Computed values

According to PET-OMat-S (machine-learned potential), TiMoN2 in Cc (-0.75% biaxial strain in the (100) plane) has an energy relative to the unstrained cell of 1.850 meV/atom and a mean in-plane stress, positive in tension of -4.100 GPa.
According to LDA, YSc2In2N5 in R3m (+2.4% biaxial strain in the (0001) plane, other dimensions held) (remark: doubtful) has an energy relative to the unstrained cell of 20.05 meV/atom.
According to MACE-MPA-0 (machine-learned potential), C54 titanium disilicide (-1% axial strain in the [001] direction) has an energy relative to the unstrained cell of 1.492 meV/atom and a uniaxial stress, positive in tension of -3.417 GPa.
At the MACE-MPA-0 (machine-learned potential) level, Ge2BiSb3Te8 in Pm (+2.25% [100]/[010] shear strain) shows an energy relative to the unstrained cell of 0.692 meV/atom and a shear stress of 0.316 GPa.
According to PET-OMat-S (machine-learned potential), LaScAl2O6 in P-3m1 (-0.5% biaxial strain in the (10-10) plane) has an energy relative to the unstrained cell of 0.391 meV/atom and a mean in-plane stress, positive in tension of -1.056 GPa.
According to MACE-MPA-0 (machine-learned potential), HfZrTi2O8 in I-4 (+1.5% (001) biaxial strain) has an energy relative to the unstrained cell of 6.442 meV/atom and a mean in-plane stress, positive in tension of 6.084 GPa.
According to r²SCAN, NbTi3O8 in C2/m (+2.4% biaxial strain in the (100) plane) has an energy relative to the unstrained cell of 12.01 meV/atom and a mean in-plane stress, positive in tension of 7.686 GPa.
At the MEAM (force field) level, FeCo3 in Cmmm (-1.2% (001) biaxial strain) shows an energy relative to the unstrained cell of 4.014 meV/atom and a mean in-plane stress, positive in tension of -4.793 GPa.